First-principles data

DFT-HSE06 predicts that a F interstitial paired with a H interstitial in monoclinic HfO2 (No. 14) (net magnetization 0 μB (q = 0), 1 μB (q = -1)) (remark: one charge is never the lowest (negative U); such energies were too low in their lab check) has a vertical optical transition energy for electron ionization at q = -1 of 1.10 eV.